Simulation summary

crystal & theory & remark & shortest bond from adsorbate Al to surface Mo [Å] & shortest bond from adsorbate C to surface Mo [Å] & shortest bond from adsorbate N to surface Mo [Å] & longest Al-C bond length within the adsorbate [Å] & Al-N bond length within the adsorbate [Å] & longest C-N bond length within the adsorbate [Å] \\
\hline
Al(N(CH3)2)(CH3)2 adsorbed on Mo(110) & rev-vdW-DF2 & some starts fell apart, so it may be short-lived & 2.77 & 2.54 & 2.24 & 2.04 & 1.97 & 1.47 \\